When Cd4P7Te (P1) (well-separated dopants) is calculated with hybrid DFT (HSE06) (remark: doubtful: it includes the strain energy of another functional's geometry), the E_int of the pair (< 0 for attraction) is -0.728 eV.